monoclinic ZrO₂ in P2₁/c, #14, pair made of a Hf dopant on a Zr site and the O self-interstitial (Hf_Zr–Oᵢ), net charge +2 e by r2SCAN (remark: such values missed their lab check, which had only other elements) → initial-state chemical shift of the zirconium 3d binding energy for one atom 2.6 Å from the centre of the defect, referenced to the perfect lattice 0.41 eV, initial-state chemical shift of the zirconium 3d binding energy for one atom 3.1 Å from the centre of the defect, referenced to the perfect lattice 0.64 eV, initial-state chemical shift of the zirconium 3d binding energy for one atom 3.2 Å from the centre of the defect, referenced to the perfect lattice 0.52 eV
Rh(chd) adsorbed on Rh(100), chd: 1,3-cyclohexadiene by r²SCAN+rVV10//rev-vdW-DF2 (remark: the same calculation in rev-vdW-DF2 missed its lab check) → formation energy referenced to solid Rh and gas-phase CH₄ and H₂ 5.24 eV
Si(100)-(2×1):Cl with one Cl per dimer Si atom, one impact of a neutral 25 eV Xe atom, normal incidence, aimed 0.1 Å from the highest Si atom, on a line passing 0.75 Å from an Cl 1.9 Å above the top and 0.10 Å from an Si at the top, slab at 0 K, at the moment of greatest force on the projectile by r2SCAN (remark: not checked against measurements; one trajectory, not a mean) → potential energy referenced to the undisturbed surface and a distant projectile 6.43 eV
4H-SiC (P63mc) with Pb on 1.56% of the C sites (7.6×10²⁰ cm⁻³), periodic array of neutral dopants, site beside 4 Si (hexagonal), at the undoped r2SCAN lattice, site symmetry 3m, no spin-orbit coupling by HSE06 on r²SCAN geometries (remark: not checked against measurements) → calculated undoped host band gap 3.136 eV
Al3Sc in Pm-3m, Ca on Al's site by r2SCAN → Ca Bader charge 1.10 e, local magnetic moment on Ca 0 μ_B, relaxation volume ΔV_rel 18.4 Å³, nearest Ca–Al separation 2.98 Å, nearest Ca–Sc separation 3.00 Å
Ru2Al3 in I4/mmm, Li migration by the vacancy mechanism, on Ru's site, paired with a vacancy of Ru by optB86b-vdW on r²SCAN geometries (remark: not checked against measurements; an upper bound; activation energies built on it missed their lab check) → migration energy in the (001) plane 3.14 eV, upper bound on the 3D migration barrier 5.71 eV, highest saddle-point energy for solute jumps, relative to the most stable solute–vacancy pair 1.67 eV
gas-phase dissociative ionization e⁻ + Pt(CO)3(py) → Pt(CO)2(py)⁺ + CO + 2 e⁻, py: pyridine by r²SCAN-D4//ωB97X-D3(BJ) (remark: not checked against measurements) → reaction threshold energy from thermochemistry at 0 K 8.01 eV
amorphous In-Ga oxide (In:Ga = 1:1), In atom (bonded to 6 O; 3.31 Å from the defect) at an O vacancy holding one H (charge +1; as H on metal; the missing O was bonded to 2 In and 1 Ga; nearest metals Ga at 1.7 Å, In at 2.2 Å, In at 2.3 Å, In at 3.6 Å and In at 3.7 Å) by HSE06 on r²SCAN geometries (remark: such values missed their lab check, which had only other elements; a learned potential made the glass) → indium-115 quadrupolar coupling C_Q 211 MHz